Simulation summary

With RPBE, we obtain for the (111) face of NbAl (Cmmm) (slab: large) a RPBE adsorption energy of Cl of -1.65 eV, a ΔE_OH* (RPBE) of -1.23 eV and a difference in adsorption energy (Cl minus OH) calculated with the RPBE functional of -0.419 eV. Calculations on the (102) face of In2SbP (I-42d) with DFT (r2SCAN) yield a surface energy σ of 0.55 J/m2. With DFT (PBEsol), we obtain for the (01-13) face of Zr9O2N4 (P-3c1) a work function of 3.01 eV. With DFT (r2SCAN), we obtain for GaSe (Pnnm) a magnetic moment of 0.00 μ_B/atom.